Computed values

compound & symmetry & case & theory & remark & result \\
\hline
hydrogenated amorphous silicon, with 10% H (modelled as H12Si108) & - & reaction Si-Si + H2S → Si-SH + H-Si of one molecule with one Si-Si bond, at one 2.41 Å bond picked as typical, with the attacked Si bonded to 4 Si, and the leaving Si to 4 Si at angles of 90°, 107° and 118° to the bond & r²SCAN+rVV10 & barely checked against measurements; a learned potential made the glass; some cells of the glass have a lower form; probably about 0.2 eV too low, to judge by coupled cluster on molecules & saddle-point energy (isolated molecule + pristine glass taken as zero) 1.58 eV \\
clean β-Ga$_2$O$_3$ (010) surface after reconstruction & - & recoil ejection of O from the surface, θ = 25° from the outward normal, φ random over open azimuths, highest atom O with 2 O-Ga surface bonds, 1.37 nm² cell, T = 0 K & r²SCAN molecular dynamics & not checked against measurements; a weaker kick sends it skimming sideways, and might free it in the end; from the kinematics of one elastic head-on hit from behind, so not a sputtering threshold & minimum incident He ion energy to reach the recoil threshold 14.1 eV; minimum incident Ne ion energy to reach the recoil threshold 9.14 eV; minimum incident Ar ion energy to reach the recoil threshold 11.0 eV; minimum incident Kr ion energy to reach the recoil threshold 16.7 eV; minimum incident Xe ion energy to reach the recoil threshold 23.3 eV; threshold electron energy for knock-on ejection 62.0 keV \\
amorphous indium gallium zinc oxide with an atomic ratio of In:Ga:Zn = 2:1:3 & - & Zn atom (bonded to 4 O at 1.94 to 2.00 Å), defect-free quenched configuration #7 & LAK on r²SCAN geometries & such values missed their lab check; a learned potential made the glass & C_Q(⁶⁷Zn) -12.2 MHz \\
α-aluminum oxide & R-3c, no. 167 & substitutional vanadium on the Al site, charge 0, spin 1, about C3 symmetry, nucleus: V with 6 O at 1.94 to 2.03 Å, part of the defect and with the most spin & DD-PBE0 on HSE06 geometries & transition-metal guests' couplings missed their lab check; the orbital term is left out, and may be large & isotropic hyperfine constant a$_{iso}$ of vanadium-51 -133 MHz; b(⁵¹V) (A$_∥$ = a + 2b) -34.3 MHz \\
clean Si(111)(2×2) with adatoms & - & band of the Si-Ge stretch of GeH3 bonded to Si (mixed with the motion of the slab's own bonds; 2 modes per cell) at the reacting site after the step Ge2H6(g) → GeH3* + GeH3* (at an adatom and the nearest rest atom (bare Si and bare Si)), lateral cell size 1.5 nm² & r²SCAN+rVV10 & the product may have lower forms; less sure, as it couples to atoms that were held & harmonic frequency ω of the band's lowest-frequency mode 404 cm⁻¹; maximum harmonic wavenumber among the band's modes 435 cm⁻¹ \\
In-Zn-O in the amorphous phase (In:Zn at. ratio 1:3) & - & O atom (bonded to 2 In and 1 Zn; 3.57 Å from the defect) at an O vacancy (charge 0; the missing O was bonded to 3 In and 1 Zn; nearest metals In at 1.8 Å, In at 2.0 Å, Zn at 2.5 Å, In at 2.7 Å and In at 3.5 Å) & DFT-r2SCAN & such values missed their lab check; a learned potential made the glass; it may ionize in a larger cell & ¹⁷O C_Q 4.89 MHz; EFG asymmetry parameter η 0.18 \\
bare (10-10) surface of GaN & - & ordered monolayer of the carboxylic acid C19H38O2 (R-COOH → RCOO* + H*, R = octadecyl, H* on a surface anion), packing density 4.06 molecules/nm², 2 per supercell & rev-vdW-DF2 & this kind of calculation missed its lab check; such tilts were far too large & mean tilt angle θ of the tails relative to the surface normal 44 degrees \\
vanadium nitride (VN) & P-6m2, no. 187 & Ge diffusion by exchange with a vacancy, at a V lattice site with a paired V vacancy, rich limits bounded by the pure elements or by spontaneously forming vacancies, no competing compounds included & PBEsol on r²SCAN geometries & the same calculation in r2SCAN missed its lab check; a structure wasn't relaxed in its final electronic state; diffusion in real samples may be far faster & V-rich activation energy for diffusion via equilibrium vacancies 7.18 eV; N-rich activation energy for diffusion via equilibrium vacancies 4.42 eV \\
decomposition of MoBr$_2$* into MoBr* and Br* over the Mo/Si-terminated (110) facet of MoSi$_2$ in its tetragonal phase & - & - & harmonic transition-state theory on optB88-vdW//rev-vdW-DF2 & the same calculation in rev-vdW-DF2 missed its lab check on barriers & log10(k$_f$/s⁻¹) at 200 °C 1.8; log10(k$_f$/s⁻¹) at 300 °C 3.8; log10(k$_f$/s⁻¹) at 400 °C 5.1; 300 °C reverse rate constant per site at unit coverages, log10(k/s⁻¹) 8.1 \\
pristine (010) facet of Pnma NiSi (smallest lattice constant b) & - & O atom (bonded to C, and to Si of the surface) of intact adsorbed Cr(CO)6, adsorbed at an areal density of 0.89/nm² & RPBE ΔSCF on r²SCAN+rVV10 geometries & not checked against measurements; the thin slab distorts; the surface is metastable, as it has a lower form; at best metastable, as a reacted form is lower & O 1s BE shift (after adding the work function of the surface without adsorbates, reference: O attached to C in Cr(CO)$_6$ vapor) -3.85 eV \\
In-Zn-O in the amorphous phase (In:Zn at. ratio 1:1) & - & Zn atom (bonded to 5 O; 2.32 Å from the defect) at interstitial H (charge -1; as a hydroxyl; nearest metals In at 2.2 Å, Zn at 2.3 Å, Zn at 2.3 Å, Zn at 2.5 Å and Zn at 2.8 Å) & DFT-r2SCAN & not checked against measurements; a learned potential made the glass; it may ionize in a larger cell; metals trap two of the electrons, and in HSE06 such forms are almost never as stable as charge +1; without the cell's charged background, about 0.2 eV higher per unit of positive charge; with the core hole its sign may differ & initial-state ΔBE(Zn 1s) vs. the Zn mean in the defect-free film -0.03 eV; initial-state Zn 1s core-level binding energy shift relative to the same atom in the defect-free structure 0.05 eV \\
SnF$_4$ (001) & - & ligand transfer F* + Hhfac → hfac* + HF, which hands hfac to a top Sn atom (originally bonded to 6 F), lateral cell area of 1.65 nm² & rev-vdW-DF2//r²SCAN+rVV10 & not checked against measurements & energy of the deepest minimum found relative to the separated reactants -0.77 eV; reaction energy from the most stable bound state found to the separated products 0.91 eV \\
amorphous In-Ga-Zn oxide (In:Ga:Zn = 2:1:2) & - & In atom (neighbours O at 2.04, 2.06, 2.18, 2.19 and 2.22 Å; nearest metal Zn at 3.12 Å; 2.68 Å from the defect) at interstitial H (charge +1; as a hydroxyl; nearest metals Zn at 2.5 Å, In at 2.7 Å, Zn at 2.7 Å, In at 2.8 Å and In at 3.5 Å) & HSE06 ΔSCF on r²SCAN geometries & not checked against measurements; a learned potential made the glass; includes a lasting rearrangement of the glass; without the cell's charged background, about 0.2 eV higher per unit of positive charge & ΔE$_B$(In 3d) with respect to the pristine-film In average 0.46 eV \\
Co & P63/mmc & cleavage through a sheet of Pt on Co sites in the (0001) plane, 4.78 Pt per nm² or 1 per 4 primitive cells of the plane, neutral cell, cut between atomic planes 1.98 Å apart & RPBE on rescaled PBEsol geometries & the same calculation in PBEsol missed its lab check & change in relaxed cleavage energy per platinum atom (energy of segregation from the crystal to the cleaved surface, negative means embrittlement) -0.54 eV; change in relaxed work of separation ΔW$_{sep}$/W$_{sep}$,0 relative to the pure crystal -10.4 % \\
Ru(0001) with 1.0 I per nm² on its terrace & - & etch step *RuI + *I → RuI2(g) (the Ru is an adatom, and takes I from the terrace), 1.01 nm² cell & r²SCAN+rVV10 & not checked against measurements; the open-shell product is less sure & product desorption energy 6.10 eV \\
Al2O3 on In0.5Ga0.5As(110) & - & added F atom (bonded to 1 Al at 1.83 Å and 1 Ga at 2.02 Å with an angle of 147°; 0.3 Å into the amorphous Al2O3 from the interface) at a Ga dangling bond (backed by three As) with added F (charge 0; 0.6 Å into the In0.5Ga0.5As from the interface) in a stack & HSE06 ΔSCF & atoms' shifts narrowly missed their lab check; one small model of the interface; the alloy is an ordered stand-in & F 1s line position on the binding-energy scale (In$_{0.5}$Ga$_{0.5}$As VBM at zero, calibrated to one measured line) 685.17 eV \\
iridium oxide (IrO$_2$) & P4$_2$/mnm, no. 136 & Be diffusion by exchange with a vacancy, substituting for Ir, as a complex with a vacant Ir site & PBEsol on r²SCAN geometries & not checked against measurements; a structure wasn't relaxed in its final electronic state; a lower path may be missing; activation energies built on it missed their lab check & E$_m$ along [1-10] 3.66 eV; upper bound on the 3D migration barrier 4.13 eV; E$_{saddle}$,max (solute hops) − E$_{min}$ (solute–vacancy pair) 3.77 eV \\
β-silicon nitride & P6$_3$/m, no. 176 & Ge$_\text{Si}$–C$_\text{Si}$ center, total spin moment of 0 μB in the -2 charge state and 1 μB in the -3 charge state, with a metastable structure in the -2 charge state & DD-r²SCAN & one charge is never the lowest (negative U); one vibration describes it poorly; the carrier changes its orbital on the way; from an extrapolated curve; such barriers missed their lab check, and real ones can be far lower & classical electron trapping barrier from configuration-coordinate potential energy curves, defect charge -2 before capture 0.67 eV \\
amorphous indium gallium zinc oxide with an atomic ratio of In:Ga:Zn = 2:3:1 & - & Ga atom (bonded to 5 O and 1 H; to 5 O without the defect; 2.10 Å from the defect) at an O vacancy with one H 3.9 Å away (charge -1; as H on metal; the missing O was bonded to 1 In, 2 Ga and 1 Zn; the metals nearest to the vacant site are Zn at 1.5 Å, Ga at 1.8 Å, Ga at 2.1 Å, Zn at 2.6 Å and In at 3.6 Å) & HSE06 on r²SCAN geometries & such values missed their lab check; a learned potential made the glass; metals trap two of the electrons, and in HSE06 such forms are almost never as stable as charge +1 & ⁷¹Ga quadrupole coupling constant (C_Q) 21.6 MHz \\
HfF$_4$ (-111) & - & reaction Hf* + F* + HCl(g) → HfCl* + HF(g) at a top Hf atom (originally bonded to 6 F), lateral cell area of 1.78 nm² & HSE06-D3(BJ)//r²SCAN+rVV10 & not checked against measurements & ligand-uptake reaction energy 0.13 eV \\
β-ZrF$_4$ (100) surface & - & reaction Zr* + 4 F* + 3 H2O(g) → Zr vacancy + ZrF(OH)3(g) + 3 HF(g) at a top Zr atom (originally bonded to 6 F), lateral cell area of 1.54 nm² & ωB97M-V//r²SCAN+rVV10 & r2SCAN+rVV10 missed its lab check on which materials etch & overall reaction energy per removed atom 5.08 eV \\
amorphous Mo$_2$C with one Mo atom replaced by B & - & unweighted average over sites & DFT-r2SCAN & not checked against measurements; a learned potential made the glass; sites were chosen for an easy hop of the host's atom & vacancy-mediated migration barrier into an adjacent Mo vacancy 1.20 eV \\
the aqueous cleavage of the Si-N bond of Si(OH)3-NHSiH3 (a cluster model of silicon nitride) by F⁻ & - & 2 further explicit waters, etchant at 1 mol/L, associative path & B3LYP-D4/C-PCM & this method missed its lab check; ωB97M-V's Si-N barriers are far below those from measured etch rates & Gibbs energy change at 25 °C on going from the structure at the foot of the ωB97M-V barrier to the one at its top 71.1 kJ mol⁻¹ \\
Ga-Zn-O in the amorphous phase (Ga:Zn at. ratio 1:5) & - & O atom (of a hydroxyl; neighbours Zn at 1.95 Å (which has 4 O), Zn at 2.03 Å (4 O); H at 0.967 Å; 0.97 Å from the defect) at interstitial H (charge -1; as a hydroxyl; nearest metals Zn at 2.5 Å, Zn at 2.5 Å, Zn at 3.3 Å, Zn at 3.4 Å and Zn at 3.6 Å) & r²SCAN ΔSCF & a learned potential made the glass; it may ionize in a larger cell; metals trap two of the electrons, and in HSE06 such forms are almost never as stable as charge +1; without the cell's charged background, about 0.2 eV higher per unit of positive charge & ΔE$_B$(O 1s) with respect to the pristine-film O average 0.66 eV \\